{"compound": "ZB GaAs", "system": "vanadium dopant on a gallium site, charge -1, spin 3/2, about C3v symmetry, nucleus: As with 4 Ga at 2.44 to 2.45 Å, 6.08 Å from the atom with the most spin, mean of 3 alike", "method": "r²SCAN on HSE06 geometries", "quadrupole coupling constant e²qQ/h of ⁷⁵As [MHz]": -7.05, "spin density integrated over the atom's Voronoi cell [electrons]": 0.001}